Computed values

Compound & Symmetry & System & Theory & Remark & Result & experimental value \\
\hline
ScSbTe2Se & - & two-dimensional structure & DFT-PBEsol & doubtful & electron affinity 4.57 eV & - \\
2H-NbS2 & - & P = 4 GPa & PBE+D3(BJ) & - & computed band gap 0.00 eV & NbS2 (2H, P63/mmc) at ambient pressure: band gap = 0 eV (a metal, no gap) \\
tetragonal Ba2HgFeS4 & P4/mmm & (110) biaxial strain, ε = +1% & DFT-PBEsol & - & net moment 0.40 μB per atom & - \\
orthorhombic LiCuInS3 & Imm2 & P = 4.5 GPa & DFT-PBE & - & longest distance from Cu to its first shell of neighbours 2.311 Å; change in volume -7.128 % & - \\
monoclinic PtNiRu2 & C2/m & - & LAK & doubtful: it includes the strain energy of another functional's geometry & energy of formation 0.15 eV per atom & - \\
cubic Fe4Co3Pd & Im-3m & at the lattice parameters of Fe4Co3Ni & PET-OMat-S (machine-learned potential) & - & elastic constant C11 94.74 GPa; elastic constant C12 103.0 GPa; elastic constant C44 141.3 GPa & - \\
trigonal WRe3Se5Te3 & P3m1 & - & rVV10 & - & energy of formation 0.02 eV per atom & - \\
hexagonal WMoS2Te2 & P-6m2 & (10-10) biaxial strain, ε = +1.6% & rev-vdW-DF2 & - & computed band gap 0.00 eV & - \\
trigonal Sn6O & P-31m & - & SevenNet-0 (machine-learned potential) & - & lowest optical phonon at the zone centre (negative if imaginary) -28.14 cm⁻¹ & - \\
Al5InN6 & P31m & - & DFT-PBEsol & - & volume 11.2 Å³ per atom & - \\
monoclinic Zr4V4W3Re & C2/m & - & revPBE & - & density of states within about 0.4 eV of the Fermi level 0.966 states/eV per atom & - \\
orthorhombic Sn3SiO8 & Immm & - & MACE-MPA-0 (machine-learned potential) & - & volume 11.4 Å³ per atom & - \\